Calculated properties

a parallel bilayer of HfS2 on GaS sliding from AbbA BcA to AbbA CaB stacking, sites lettered from the bottom, anions in capitals, strained to a common lattice
functional: DFT-LDA
remark: not checked against measurements; the LDA lacks long-range dispersion
interlayer binding energy (in AbbA BcA stacking): 10.56 meV/Å²

SiHCl3 adsorbed on β-Si3N4(0001) with 6.0 NH2 and 6.0 NH per nm², coverage 0.67 per nm², intact
functional: r²SCAN+rVV10
closest nonbonded contact between adsorbate Si and surface N: 3.23 Å
largest change in Si-Cl bond length on adsorption: 0.019 Å
largest change in Si-H bond length on adsorption: -0.017 Å

pair of neutral La and Au atoms in vacuum, lowest unrestricted SCF solution located
functional: scalar-relativistic r²SCAN
⟨S²⟩(R = 0.4 Å): 2.01
⟨S²⟩(R = 0.45 Å): 2.01
⟨S²⟩(R = 0.5 Å): 2.01
⟨S²⟩(R = 0.6 Å): 2.01
⟨S²⟩(R = 0.7 Å): 2.01
⟨S²⟩(R = 0.8 Å): 2.02

gaseous WH2F2⁻, quartet, anion of: difluorodihydridotungsten
functional: r²SCAN-D4//ωB97X-D3(BJ)
remark: a ground state's spin is unsure
electronic energy difference E(doublet) − E(quartet): 0.24 eV

nickel monosilicide (Pnma, No. 62), randomly distributed Pt_Ni substitutional defects, defect-to-lattice-site ratio 6.2:100, corresponding to 12% of the nickel positions
functional: DFT (PBEsol)
RMS atomic displacement from lattice sites: 0.07 Å
largest principal strain against the perfect crystal at equal volume (in any cell, uncertain by up to 2 points): 0.8 %

HfZrO4 (Pc), C on O's site next to F on O's site, polar orthorhombic phase, Hf and Zr in alternate (001) planes, charge +1, on the O site with 2 Zr at 2.04 to 2.16 Å and 1 Hf at 2.13 Å and the O site with 2 Hf at 2.04 to 2.13 Å and 1 Zr at 2.17 Å, atom: C with 1 O at 1.60 Å, 2 Zr at 2.15 to 2.17 Å and 2 Hf at 2.28 to 2.77 Å, part of the defect
functional: HSE06 ΔSCF on r²SCAN geometries
remark: such values missed their lab check
C 1s XPS chemical shift vs. C on the O site (q = -2): 2.82 eV

gas-phase dissociative ionization e⁻ + MoCl2(NCMe)2 → MoCl(NCMe)2 + Cl⁺ + 2 e⁻, NCMe: acetonitrile
functional: B2GP-PLYP-D3(BJ)//ωB97X-D3(BJ)
remark: not checked against measurements
0 K thermochemical threshold energy: 17.53 eV

TaN (P-6m2), O trapped at a vacancy of Ta, O next to 2 Ta and 4 N, including the vacancy's formation, O taken from O2 gas, removed Ta referred to the pure element
functional: RPBE on rescaled r²SCAN geometries
remark: not checked against measurements
solution energy without ZPE correction: 2.47 eV
zero-point-corrected dissolution energy (zero-point term from r²SCAN): 2.53 eV

aqueous cleavage of the Si-O bond of Si(CH3)(OCH3)(CH2OC(O)(C(CH3)(=CH2)))-OCH3 by OH⁻, microsolvated by 3 extra waters, 1 mol/L etchant, associative route
functional: ωB97M-V/SMD//B3LYP-D4
remark: this method missed its lab check
reactant complex (RC) electronic energy relative to infinitely separated reactants: -38.0 kJ mol⁻¹
relative electronic energy of TS1 (Si–O bond forming, separated reactants = 0): -14.4 kJ mol⁻¹
adduct-intermediate electronic energy measured from the reactants at infinite separation: -59.7 kJ mol⁻¹
TS2 electronic energy (Si-O bond breaks, vs. free reactants): -31.1 kJ mol⁻¹
electronic energy of the post-reactive complex measured from the reactants at infinite separation: -85.3 kJ mol⁻¹

InGaZnO4 (amorphous), Zn atom (bonded to 4 O; 2.81 Å from the defect) at an O vacancy holding one H (charge +1; as H on metal; the missing O was bonded to 1 In, 1 Ga and 1 Zn; nearest metals Ga at 1.7 Å, Zn at 2.1 Å, In at 2.3 Å, Zn at 2.8 Å and Zn at 3.0 Å)
functional: DFT (r2SCAN)
remark: such values missed their lab check; a learned potential made the glass
C_Q(⁶⁷Zn): -17.1 MHz
EFG asymmetry parameter η: 0.78

Si at the Σ5 (001) twist grain boundary in fcc Ir, on the Ir site under the strongest compression, 1 solute/0.74 nm²
functional: DFT (r2SCAN)
remark: this method missed its lab check
segregation energy ΔE_seg from a bulk Ir substitutional site (negative if bound): -0.10 eV

copper (Fm-3m, No. 225), free-standing (100) slab, 5.01 nm thick,, 28 ML, T = 300 K, I ∥ [001]
functional: PBEsol on rescaled r²SCAN geometries
remark: not checked against measurements
ballistic Landauer conductance per unit width at μ − EF = -0.2 eV: 68.1 G₀/nm
ballistic Landauer conductance per unit width at μ − EF = -0.1 eV: 69.2 G₀/nm
ballistic Landauer conductance per unit width at μ − EF = +0.1 eV: 71.5 G₀/nm
ballistic Landauer conductance per unit width at μ − EF = +0.2 eV: 71.6 G₀/nm

gas-phase dissociative electron attachment e⁻ + AlMe3(OH2) → AlMe2(OH2) + CH3⁻
functional: ωB97M-V//ωB97X-D3(BJ)
remark: not checked against measurements
0 K thermochemical threshold energy: 3.74 eV

titanium monoaluminide (P4/mmm, No. 123), free-standing (001) slab, 3.05 nm thick,, indices of the four-atom cell, 15 atomic layers, both faces Al-terminated, 300 K, current along [100]
functional: RPBE on rescaled r²SCAN geometries
remark: not checked against measurements
ballistic conductance normalised to width: 28.3 G₀/nm
Sharvin conductance per unit cross section GSh/A: 0.712 ×10¹⁵ S/m²
area-normalized ballistic conductance relative to bulk: 0.838
σ/σ_bulk (same constant τ): 0.744

individual Zn atom on a free-standing graphene membrane with one C vacancy, its 3 undercoordinated neighbours replaced by N
functional: RPBE on r²SCAN+rVV10 geometries
remark: not checked against measurements; leaving the opening costs more
out-of-plane migration barrier through the layer from the landing site: 1.61 eV

monoclinic gallium sesquioxide, Zn atom occupying a Ga lattice site, energetically preferred configuration in each charge state
functional: DD-r²SCAN
remark: the supercell may bias an open shell's anisotropy; not checked against measurements
minimum principal component of the elastic dipole tensor for q = 0 (positive = expansive): 4.0 eV
P2 (q = 0), elastic dipole tensor eigenvalue with P1 ≤ P2 ≤ P3 (positive for expansion): 5.0 eV
elastic dipole tensor, max. principal value (q = 0, > 0 for expansion): 5.2 eV

Si(100) slab with HF uptake of 6.8 molecules per square nanometre, built from the bare p(2×2) surface with buckled dimers, removal of one surface atom as SiF4(g), 1.18 nm² supercell
functional: HSE06//r²SCAN+rVV10
remark: not checked against measurements; a rebuilt layer, which a real surface needn't reach; an upper bound
removal energy of the most easily removed site found, with surface species providing any ligands: 2.41 eV

the reaction CHCHO* → C2H2* + O* on Co(0001)
functional: harmonic transition-state theory on RPBE//rev-vdW-DF2
log10 of the forward rate coefficient in s⁻¹ at 200 °C: 5.2
log10 of the forward rate coefficient in s⁻¹ at 300 °C: 6.6
log10 of the forward rate coefficient in s⁻¹ at 400 °C: 7.6
lg(k_rev/s⁻¹) at 300 °C, site-normalised, unit coverages: -1.7

5-layer WSe2 with AbA CaC AbA CaC AbA stacking, sites labeled bottom to top, uppercase for anions and lowercase for cations
functional: rev-vdW-DF2 with spin-orbit coupling
remark: not checked against measurements
conduction band minimum at 0.56 of the way along Γ–K relative to the top vacuum level: -4.151 eV
proportion of the conduction-band-edge state localised in layer 1 from the bottom: 9 %
proportion of the conduction-band-edge state localised in layer 2 from the bottom: 28 %
proportion of the conduction-band-edge state localised in layer 3 from the bottom: 27 %
proportion of the conduction-band-edge state localised in layer 4 from the bottom: 28 %
proportion of the conduction-band-edge state localised in layer 5 from the bottom: 9 %

the gas-phase dissociative electron attachment e⁻ + GaBr2I → GaBr2 + I⁻
functional: B2GP-PLYP-D3(BJ)//ωB97X-D3(BJ)
remark: not checked against measurements
0 K thermochemical threshold energy: -0.03 eV

adsorbed MoOBr4 on the Mo–Si-terminated t-MoSi2(110) surface (t = tetragonal)
functional: detailed balance with unit sticking on RPBE//rev-vdW-DF2
remark: the same calculation in rev-vdW-DF2 missed its lab check on binding energies
common logarithm of the desorption rate coefficient k_des in s⁻¹ at 200 °C: -19.0
common logarithm of the desorption rate coefficient k_des in s⁻¹ at 300 °C: -12.6
common logarithm of the desorption rate coefficient k_des in s⁻¹ at 400 °C: -8.2

sinoite (disilicon dinitride oxide), B atom occupying a Si lattice site, charge 0, spin 1/2, about C1 symmetry, nucleus: N with 1 B at 1.56 Å and 2 Si at 1.72 Å, 2.6 Å from the atom with the most spin
functional: PBEsol on HSE06 geometries
¹⁴N isotropic hyperfine coupling constant: 1.50 MHz
nitrogen-14 anisotropic hyperfine parameter (A∥ − a)/2: 4.86 MHz
¹⁴N quadrupole coupling constant e²qQ/h: -1.50 MHz
net spin within the atom's Voronoi cell: 0.098 electrons

dried a-SiO2 with strained, exposed Si atoms and 1.4 free OH groups per nm², S atom (bonded to H and C, and to Si of the surface) of intact adsorbed BuSH, coverage 0.69 × 10¹⁴ cm⁻²
functional: r²SCAN+rVV10
remark: one small patch, and a learned potential made the glass; the surface is metastable, as it has a lower form
interatomic distance between bonded S and H atoms: 1.34 Å
interatomic distance between bonded S and C atoms: 1.83 Å
S–Si bond length to the surface: 2.34 Å
height h above the top non-H atom of the adsorbate-free slab: 0.7 Å

C2H3O2⁻ binding to [Cu(H2O)4]⁺ in water to give [Cu(C2H3O2)(H2O)] with release of 3 H2O, ligand, in any protonation state: acetate
functional: ωB97M-V/C-PCM//B3LYP-D4 with no outer waters
remark: the same calculation in ωB97M-V/SMD missed its lab check
log₁₀ K_bind (25 °C): 8.7

thermal ALD of Mo3Si on Si-terminated Mo3Si(110) from MoF5, then SiHCl3, then H2, doses: 10 Pa for 2 s then 100 Pa for 10 s then 100 Pa for 10 s, with 5 s purges
functional: a mean-field microkinetic model on rev-vdW-DF2 (worse than guessing on published processes)
remark: this model missed its lab check; growth from the precursor alone may be false; some by-products' volatility is assumed; saturation is unsure, as dense layers rebuild the surface; self-limited growth, off the film's composition; not yet steady; the outcome rests on a by-product's vapour pressure, which is very unsure
net Mo atom uptake per ALD cycle at 100 °C: 0.28 atoms/nm²
net Si atom uptake per ALD cycle at 100 °C: 0.022 atoms/nm²

vacancy-compensated Zn-doped wurtzite Al0.75Sc0.25N (Zn on 6.25% of cation sites, vacancies on 2.08% of N sites), zero stress, single Al33Sc12Zn3N47 SQS, monodomain state
functional: r²SCAN+rVV10
frozen-ion piezoelectric constant e33: -0.51 C/m2
e33, ionic part: 2.54 C/m2
C33 at fixed internal atomic coordinates: 379 GPa

gaseous Mo(O)Et⁻, triplet, anion of: ethyloxomolybdenum
functional: r²SCAN-D4//ωB97X-D3(BJ)
remark: a ground state's spin is unsure
electronic energy of the quintet relative to the triplet: -0.18 eV

gas-phase reaction WOCl3⁻ → WCl3 + O⁻
functional: ωB97M-V//ωB97X-D3(BJ)
remark: not checked against measurements
energy of dissociation at 0 K: 7.92 eV

one Ti atom on free-standing graphene with a 21.8° tilt boundary of pentagons and heptagons, where it lands, in a periodic sheet of 96 atoms
functional: r²SCAN+rVV10
E_vac − EF on the atom's side: 3.74 eV

splitting of chemisorbed AlHI into adsorbed AlH and an iodine adatom on Al-terminated Al3Ti(110)
functional: harmonic transition-state theory on optB88-vdW//rev-vdW-DF2
remark: the same calculation in rev-vdW-DF2 missed its lab check on barriers
log10 of the forward rate coefficient in s⁻¹ at 200 °C: 11.7
log10 of the forward rate coefficient in s⁻¹ at 300 °C: 11.9
log10 of the forward rate coefficient in s⁻¹ at 400 °C: 12.1
lg(k_rev/s⁻¹) at 300 °C, site-normalised, unit coverages: 12.5

α-quartz germanium(IV) oxide (P3121, No. 152), Zn at an interstitial site, each chemical potential set to the energy per atom of the pure element
functional: rev-vdW-DF2 with HSE06 band edges
remark: a lower state may be missing; not checked against measurements
formation energy with the Fermi level at midgap: -1.00 eV
defect charge state q (EF at midgap): 2 e

gaseous ICl, name: iodine monochloride
functional: B2GP-PLYP-D3(BJ)//ωB97X-D3(BJ)
remark: not checked against measurements
vertical ionization energy: 9.94 eV
adiabatic IE: 9.92 eV
vertical electron affinity EA_v: 1.26 eV
adiabatic electron affinity (EA_a): 2.51 eV
vertical detachment energy (VDE) of the anion: 3.42 eV